| compound | space group | case | functional | remark | result | lab value |
|---|---|---|---|---|---|---|
| PdNi5Te6Se2 | R3m | at a pressure of 1.5 GPa | PBEsol+DMFT | - | maximum long-time d-shell magnetic moment in the paramagnetic phase 0.122 μB; maximum short-time (τ = 0) d-shell moment 1.036 μB; mass enhancement factor 1.232 | - |
| Na2Ta2Se3S | P3m1 | +2% biaxial strain in the (0001) plane | MGGAC | - | calculated Eg 0.8 eV | - |
| YAB (YAl3B4O12) | R32 | at 12 GPa | HSE06+BSE | - | lowest direct exciton binding energy 1.404 eV; photon energy of the first optically allowed exciton resonance 6.518 eV; index of refraction at 589 nm (excitons included) 1.822 | YAl3B4O12 (R32) at ambient pressure: refractive index = 1.7553 (at 1064 nm, in the basal plane) |
| Sc4S3 | Cmmm | biaxially strained by -4.5% in the (001) plane | DFT-PBEsol | - | mean atomic volume 17 A^3/atom | - |
| UCuGa | P-62m | - | DFT-PBEsol | - | density 11.98 g/cm^3; average distance from each atom to its closest neighbor 2.624 Å; a 6.439 Å; c 4.299 Å; average of the 9 shortest interatomic distances from the Cu site 2.733 Å | - |
| Nb2RuIrO8 | Imm2 | biaxially strained by +0.5% in the (001) plane | hybrid DFT (HSE06) | - | total magnetic moment per atom 0.1 Bohr magnetons per atom | - |
| Cu2GaAlS4 | I-4 | -1.5% uniaxial strain along [110] | hybrid DFT (HSE06) | - | electron effective mass 0.23 m₀ | - |
| Ge5Si3 | P-4m2 | - | DFT-PBEsol | - | calculated Eg 0.3 eV | - |
| Rb2NaHoF6 | I4/m | - | DFT-PBEsol | - | maximum local spin moment 3.857 μB | - |
| WRh2Al | P4/mmm | biaxially strained by -2% in the (100) plane | hybrid DFT (HSE06) | - | mean atomic volume 13 A^3/atom | - |
| PtCu3Al6 | P3m1 | - | DFT (r2SCAN) | - | density 6.072 g/cm^3; average distance from each atom to its closest neighbor 2.464 Å; a 4.157 Å; c 10.01 Å; average of the 11 shortest interatomic distances from the Pt site 2.641 Å | - |
| PtNi8 | I4/mmm | - | GAM | - | electronic density of states near the Fermi level (within about 0.2 eV) 1.730 states/eV per atom; spin polarization near EF -82.71 %; maximum local spin moment 0.725 μB | - |
| Y2MnS4 | Cmc21 | spins alternating (001) planes | TM | doubtful: it includes the strain energy of another functional's geometry | total energy relative to the ferromagnetically initialized calculation -3.24 meV per Mn atom | - |
| PuGa | R-3m | - | hybrid DFT (HSE06) | not the ground state; doubtful: it includes the strain energy of another functional's geometry | total-energy difference E − E_I4/mmm 536.9 meV per atom | - |
| TlAlPAs | Pmm2 | - | DFT (r2SCAN) | - | directionally averaged hole effective mass (harmonic mean) 0.095 m₀ | - |
| In4Ga2Te3Se3 | P3m1 | +1.2% biaxial strain in the (0001) plane | rev-vdW-DF2 | - | E_strained − E_unstrained 1.690 meV per atom; mean in-plane stress σ∥ (positive = tensile) 0.803 GPa | - |